Simulation summary

1. CaLiSi2 (space group Pnma): LAK density of states within about 0.4 eV of the Fermi energy 0.262 states/eV per atom
2. CaLa3Se4 (space group Cmmm), point defect P_Se (next to 2 Ca and 4 La), 1 in 16: r²SCAN density of states within about 0.4 eV of the Fermi energy 0.489 states/eV per atom
3. Al4AuPt3Y2 (space group P-4m2), point defect Cu_Pt (4-fold site), 1 in 12: r²SCAN density of states within about 0.4 eV of the Fermi energy 0.541 states/eV per atom
4. ordered W0.375Mo0.625 (space group Im-3m), neutral point defect V_Mo (next to 8 Mo), 32-atom cell: r²SCAN density of states within about 0.4 eV of the Fermi energy 0.529 states/eV per atom
5. CoHfRhSc (space group F-43m): HISS density of states within about 0.4 eV of the Fermi energy 0.279 states/eV per atom, spin polarisation near the Fermi level 66.67 %, maximum local spin moment 1.727 Bohr magnetons
6. N2ScZr (space group R-3m), point defect As_N, 1 in 14: HISS density of states within about 0.4 eV of the Fermi energy 0.190 states/eV per atom
7. Ca3LaPt8 (space group P3m1): r²SCAN density of states within about 0.4 eV of the Fermi energy 0.541 states/eV per atom
8. TiRuAl5 (space group P4/mmm), neutral Ru-on-Al antisite (11-fold site), 28-atom cell: PBEsol density of states within about 0.4 eV of the Fermi energy 0.479 states/eV per atom
9. La10Sn3Sb3 (space group P-62m): r²SCAN density of states within about 0.4 eV of the Fermi energy 0.975 states/eV per atom
10. MnO8V3Zn2 (space group C2/m): r²SCAN density of states within about 0.4 eV of the Fermi energy 0.214 states/eV per atom, spin polarisation near the Fermi level -14.36 %, maximum local spin moment 3.398 Bohr magnetons
11. Ir2PdY4 (space group R-3m): PBEsol density of states within about 0.4 eV of the Fermi energy 0.520 states/eV per atom
12. CuInNi4 (space group F-43m), neutral point defect H_i, 24-atom cell: BLYP (remark: not the ground state; doubtful) density of states within about 0.4 eV of the Fermi energy 0.932 states/eV per atom
13. Pd4CuAg (space group P-1): r²SCAN density of states within about 0.4 eV of the Fermi energy 1.168 states/eV per atom
14. Ge2Ni4Sc3Si2 (space group Immm), point defect Cu_Ni, 25% Cu: HSE06 density of states within about 0.4 eV of the Fermi energy 0.343 states/eV per atom
15. CoGaRuZr (space group F-43m), point defect Mn_Co, 12.5% Mn: r²SCAN (remark: doubtful) density of states within about 0.4 eV of the Fermi energy 0.265 states/eV per atom, spin polarisation near the Fermi level 44.94 %, M_tot per cell 4.09 Bohr magnetons, maximum local spin moment 3.560 Bohr magnetons
16. CoMgZn11 (space group P-1), neutral point defect V_Zn (next to 1 Co, 1 Mg and 12 Zn), 26-atom cell: HSE06 (remark: doubtful: a label or description may not fit the structure that was computed) density of states within about 0.4 eV of the Fermi energy 0.245 states/eV per atom
17. Mg12PdIn3 (space group P4/mmm): vdW-DF-C09 density of states within about 0.4 eV of the Fermi energy 0.409 states/eV per atom
18. Nb3Si2 (space group P4/mbm), point defect Pt_Si, 1 in 12: r²SCAN+rVV10 density of states within about 0.4 eV of the Fermi energy 0.465 states/eV per atom
19. Ba2CrMoO6 (space group Fm-3m): r²SCAN (remark: doubtful) density of states within about 0.4 eV of the Fermi energy 0.252 states/eV per atom, spin polarisation near the Fermi level -99.11 %, maximum local spin moment 2.393 Bohr magnetons
20. Au3BiSr2 (space group Fmmm): r²SCAN density of states within about 0.4 eV of the Fermi energy 0.277 states/eV per atom
21. MoNbSeTe3 (space group P3m1): optB86b-vdW density of states within about 0.4 eV of the Fermi energy 0.565 states/eV per atom
22. Al3Cu2Ti5 (space group P-1): PBEsol density of states within about 0.4 eV of the Fermi energy 0.913 states/eV per atom
23. La2Zn2In3 (space group P21/m), Al substituting for Zn, 1 in 8: r²SCAN+D4 (remark: doubtful: the average over energy may be far from the value at the Fermi level itself, and can even change the other way) density of states within about 0.4 eV of the Fermi energy 0.379 states/eV per atom
24. CN4NbTi4 (space group I4/mmm), neutral point defect Ti_Nb, 50-atom cell: TM density of states within about 0.4 eV of the Fermi energy 0.415 states/eV per atom
25. AsBiCd2Cs2 (space group P4mm), point defect Ga_Cd, 1 in 8: r²SCAN density of states within about 0.4 eV of the Fermi energy 0.085 states/eV per atom
26. MoPdPt6 (space group P4/mmm), neutral point defect Pd_Mo, 32-atom cell: WC density of states within about 0.4 eV of the Fermi energy 1.087 states/eV per atom
27. Ga3Ge2IrMg3 (space group P31m), point defect Sn_Ge, 1 in 6: vdW-DF2 density of states within about 0.4 eV of the Fermi energy 0.333 states/eV per atom
28. HfPd6Sc (space group P63/mmc), point defect La_Sc, 1 in 4: r²SCAN density of states within about 0.4 eV of the Fermi energy 0.351 states/eV per atom
29. C3Hf8N3S2 (space group P-3m1): LDA density of states within about 0.4 eV of the Fermi energy 0.286 states/eV per atom
30. Sc5Ga2Sn (space group Fmmm): PBEsol density of states within about 0.4 eV of the Fermi energy 1.099 states/eV per atom
31. ordered Hf0.25Zr0.75Se1.5Te0.5 (space group P3m1), point defect Sb_Se (site 2 of 6), 1 in 24: r²SCAN+D3(BJ) density of states within about 0.4 eV of the Fermi energy 0.184 states/eV per atom
32. PuIr2 (space group Fd-3m), W substituting for Pu, 1 in 8: HISS (remark: doubtful: the cells may be in different spin or electronic states, so their differences needn't come from the stated change) density of states within about 0.4 eV of the Fermi energy 0.529 states/eV per atom, spin polarisation near the Fermi level 15.09 %, M_tot per cell 35.12 Bohr magnetons, maximum local spin moment 4.912 Bohr magnetons